Computed values

1. SnPd6Fe in P4/mmm: r²SCAN nearest neighbours (Fe–Pd) 2.72 Å, nearest neighbours (Pd–Pd) 2.72 Å, nearest neighbours (Pd–Sn) 2.79 Å
2. C6H18I4N2Pb in P21/c: r²SCAN+rVV10 energy above hull 42 meV/atom, cohesive energy 3.77 eV/atom, density 3.30 g/cm³, formation energy with spin-orbit coupling -0.316 eV/atom
3. Au2Pd6Hf in P42/mnm: r²SCAN interband ε2 (3 eV) 17, interband ε2 (5 eV) 5.9
4. Pa2CoS6 in P21/c: r²SCAN electron density of states mass 4.0 m_e, effective density of conduction states at 300 K 2e+20 per cm³, distance to the next conduction band of its spin 0.00 eV, distance to the conduction bottom of the other spin 0.20 eV, hole mass 2.2 m_e, hole density of states mass 2.4 m_e
5. Zn2PdY3 in P4/mmm: r²SCAN elastic constant (C11) 120 GPa, elastic constant (C12) 53.5 GPa, elastic constant (C13) 53.4 GPa, elastic constant (C33) 107 GPa, elastic constant (C44) 38.8 GPa, elastic constant (C66) 44.2 GPa
6. CrRaTeO6 in C2: r²SCAN formation energy -2.0 eV/atom
7. MnCa2O4 in Cmce: r²SCAN+U shifted to the HSE06 gap refractive index at long wavelengths 2.20, electronic permittivity 4.86, refractive index at 589 nm 2.33, birefringence at long wavelengths 0.004, birefringence at 589 nm 0.028, onset of direct absorption at 1 per μm 2.94 eV
8. V3LaBa3O12 in Cm: r²SCAN shifted to the HSE06 gap onset of direct absorption at 1 per μm 5.14 eV, calculated onset above band gap 0.15 eV, onset of direct absorption at 10 per μm 5.38 eV, direct absorption at 589 nm 0.00 per μm, efficiency of an ideal solar cell 0.5 μm thick by direct absorption 0.0 %